{"compound": "P63/mmc ZrNi3(0001) on P42/mnm TiO2(101)", "method": "r2SCAN+rVV10 with HSE06 band edges", "remark": "this method failed a lab check: a barrier's change between two metals on one substrate", "n-SBH [eV]": 0.43, "p-SBH [eV]": 2.94}
{"compound": "Sb(0001) (R3̄m) contact to Sb₂AsS₂(201̄) (C2/m)", "method": "r2SCAN+rVV10 with HSE06 band edges", "remark": "this method failed a lab check: a barrier's change between two metals on one substrate", "n-SBH [eV]": 0.50, "p-SBH [eV]": 0.10}
{"compound": "Pnnm Pd2B(110) on P-3m1 SrMg2N2(0001)", "method": "r2SCAN+rVV10 with HSE06 band edges", "remark": "this method failed a lab check: a barrier's change between two metals on one substrate", "n-SBH [eV]": 2.21, "p-SBH [eV]": 0.73}
{"compound": "FeNi₃(100) (Pm3̄m) contact to SrO(100) (Fm3̄m)", "method": "r2SCAN+rVV10 with HSE06 band edges", "remark": "this method failed a lab check: a barrier's change between two metals on one substrate", "n-SBH [eV]": 0.96, "p-SBH [eV]": 3.81}
{"compound": "TiSi(210) (Pnma) contact to Si₂CN₄(100) (Aea2)", "method": "r2SCAN+rVV10 with HSE06 band edges", "remark": "this method failed a lab check: a barrier's change between two metals on one substrate", "n-SBH [eV]": 2.86, "p-SBH [eV]": 2.91}
{"compound": "C substituting for Ge at the PdGe(001)/Ge(111) interface", "system": "incorporated dose: 1.2x10^14 at/cm2", "method": "DFT (r2SCAN)", "remark": "another sort of site lies lower; the Fermi level reaches a band edge; an idealized interface; this method failed its lab check", "n-type SBH [eV]": 0.35, "p-type Schottky barrier height [eV]": 0.00}
{"compound": "Nb₃Sn in contact with CdSe(0001)", "method": "r2SCAN with HSE06 band edges", "remark": "this method failed its lab check", "n-SBH [eV]": -0.35, "p-SBH [eV]": 1.77}
{"compound": "a-Hf₀.₉Si₀.₁O₂/Si₃Ge stack", "method": "r2SCAN with hybrid band edges", "remark": "a learned potential made the glass; this method failed its lab check", "conduction band offset (Hf₀.₉Si₀.₁O₂ relative to Si₃Ge) [eV]": 2.022, "valence band offset (barrier for holes) [eV]": 3.543}
{"compound": "LaPb₃ in contact with Ge(100)", "method": "r2SCAN with HSE06 band edges", "remark": "this method failed its lab check", "n-SBH [eV]": 0.20, "p-SBH [eV]": 0.45}
{"compound": "amorphous Nb0.8Ba0.2O2.2 on monolayer WS2", "method": "r2SCAN with hybrid band edges", "remark": "a learned potential made the glass; this method failed its lab check", "conduction band offset (Nb₀.₈Ba₀.₂O₂.₂ relative to WS₂) [eV]": 0.543, "valence band offset (barrier for holes) [eV]": 2.809}
{"compound": "amorphous Be0.7Hf0.3O1.3 on GaN", "method": "r2SCAN with hybrid band edges", "remark": "a learned potential made the glass; this method failed a lab check: barrier for electrons", "conduction band offset (Be₀.₇Hf₀.₃O₁.₃ relative to GaN) [eV]": 2.448}
{"compound": "CoSn(101̄0) (P6/mmm) contact to SiO₂(100) (P4₃2₁2)", "method": "r2SCAN+rVV10 with HSE06 band edges", "remark": "this method failed a lab check: a barrier's change between two metals on one substrate", "n-SBH [eV]": 4.27, "p-SBH [eV]": 3.32}
{"compound": "Sc5Si3 on Si(111), with segregated W", "method": "r2SCAN with HSE06 band edges", "remark": "this method failed its lab check", "n-SBH [eV]": 0.30, "p-SBH [eV]": 0.82}
{"compound": "P21/m TaSe3(10-1) on P63cm YInO3(11-20)", "method": "r2SCAN+rVV10 with HSE06 band edges", "remark": "this method failed a lab check: a barrier's change between two metals on one substrate", "n-SBH [eV]": 2.06, "p-SBH [eV]": 1.51}
{"compound": "interfacial Pt_W in WSi₂(110)/Si(111)", "system": "incorporated dose: 1.95x10^14 at/cm2", "method": "DFT (r2SCAN)", "remark": "another sort of site lies lower; a lone dopant may differ; an idealized interface; this method failed its lab check", "n-type SBH [eV]": 0.32, "p-type Schottky barrier height [eV]": 0.46}
{"compound": "Ti₃Pt₅ in contact with Ge(111)", "method": "r2SCAN with HSE06 band edges", "remark": "this method failed its lab check", "n-SBH [eV]": 0.66, "p-SBH [eV]": -0.01}
{"compound": "amorphous Lu0.6Zr0.4O1.03N0.44 on GaN", "method": "r2SCAN with hybrid band edges", "remark": "a learned potential made the glass; this method failed a lab check: barrier for electrons", "conduction band offset (Lu₀.₆Zr₀.₄O₁.₀₃N₀.₄₄ relative to GaN) [eV]": 1.039}
{"compound": "P21/m Ta2Se3(10-1) on P-3m1 Sm2O2S(0001)", "method": "r2SCAN+rVV10 with HSE06 band edges", "remark": "this method failed a lab check: a barrier's change between two metals on one substrate; 4f levels left out", "n-SBH [eV]": 1.48, "p-SBH [eV]": 2.45}
{"compound": "LuS(100) (Fm3̄m) contact to CaIn₂P₂(101̄0) (P6₃/mmc)", "method": "r2SCAN+rVV10 with HSE06 band edges", "remark": "this method failed a lab check: a barrier's change between two metals on one substrate", "n-SBH [eV]": 1.38, "p-SBH [eV]": -0.23}
{"compound": "V₂AlC in contact with 6H-SiC(0001̄)", "method": "r2SCAN with HSE06 band edges", "remark": "this method failed its lab check", "n-SBH [eV]": 0.49, "p-SBH [eV]": 2.42}
{"compound": "amorphous B0.6Ba0.4O1.11N0.12 on Si", "method": "r2SCAN with hybrid band edges", "remark": "a learned potential made the glass; this method failed its lab check", "conduction band offset (B₀.₆Ba₀.₄O₁.₁₁N₀.₁₂ relative to Si) [eV]": 1.797, "valence band offset (barrier for holes) [eV]": 3.60}
{"compound": "Ti₃Al(0001) (P6₃/mmc) contact to ScAlN₂(100) (Pmc2₁) [wurtzite (11-20)]", "method": "r2SCAN+rVV10 with HSE06 band edges", "remark": "this method failed a lab check: a barrier's change between two metals on one substrate", "n-SBH [eV]": 1.31, "p-SBH [eV]": 2.90}
{"compound": "Cu₂GeTe₃(101) (Imm2) contact to Ge(111) (Fd3̄m)", "method": "r2SCAN+rVV10 with HSE06 band edges", "remark": "this method failed a lab check: a barrier's change between two metals on one substrate", "n-SBH [eV]": 0.77, "p-SBH [eV]": -0.10}
{"compound": "I4/mcm CuAl2(101) on F-43m GaAs(110)", "method": "r2SCAN+rVV10 with HSE06 band edges", "remark": "this method failed a lab check: a barrier's change between two metals on one substrate", "n-SBH [eV]": 0.58, "p-SBH [eV]": 0.73}
{"compound": "Zr in contact with 6H-SiC(0001)", "method": "r2SCAN with HSE06 band edges", "remark": "this method failed its lab check", "n-SBH [eV]": 1.03, "p-SBH [eV]": 1.88}
{"compound": "Fddd TiSi2(111) on Pnma YScO3(001)", "method": "r2SCAN+rVV10 with HSE06 band edges", "remark": "this method failed a lab check: a barrier's change between two metals on one substrate", "n-SBH [eV]": 2.61, "p-SBH [eV]": 3.69}
{"compound": "FeCo₂Si in contact with GaN(0001)", "method": "r2SCAN with HSE06 band edges", "remark": "this method failed its lab check", "n-SBH [eV]": 1.00, "p-SBH [eV]": 2.15}
{"compound": "LaMg(110) (Pm3̄m) contact to ErAuSn(110) (F4̄3m)", "method": "r2SCAN+rVV10 with HSE06 band edges", "remark": "this method failed a lab check: a barrier's change between two metals on one substrate; 4f levels left out", "n-SBH [eV]": 0.13, "p-SBH [eV]": -0.11}
{"compound": "Hf₂Cu in contact with InGaP₂(001)", "method": "r2SCAN with HSE06 band edges", "remark": "this method failed its lab check", "n-SBH [eV]": 0.62, "p-SBH [eV]": 1.11}
{"compound": "VNi₃(001) (I4/mmm) contact to BN(110) (F4̄3m)", "method": "r2SCAN+rVV10 with HSE06 band edges", "remark": "this method failed a lab check: a barrier's change between two metals on one substrate", "n-SBH [eV]": 3.00, "p-SBH [eV]": 2.80}
{"compound": "YS on BeTe(110)", "method": "r2SCAN with HSE06 band edges", "remark": "this method failed its lab check", "n-SBH [eV]": 1.75, "p-SBH [eV]": 0.66}
{"compound": "amorphous Lu0.5Sr0.5O0.91N0.23 on 4H-SiC", "method": "r2SCAN with hybrid band edges", "remark": "a learned potential made the glass; this method failed a lab check: barrier for electrons", "conduction band offset (Lu₀.₅Sr₀.₅O₀.₉₁N₀.₂₃ relative to 4H-SiC) [eV]": -0.124}